Al3Sc (Pm-3m), Co on Al's site at the antiphase boundary on (111), with a shift of 1/2[1-10] / PBEsol on r2SCAN geometries (remark: not checked against measurements; this method finds another magnetic state) / segregation energy at the site closest to the fault plane (negative = bound) 0.216 eV / minimum segregation energy among sites near the fault, negative if attractive -0.028 eV